We ran PBEsol on a neutral Ti-on-Zr antisite (site 2 of 3) in Zr3Ti5N4 [Amm2] (24-atom cell, from the pure elements) and found that its E_form is -0.05 eV.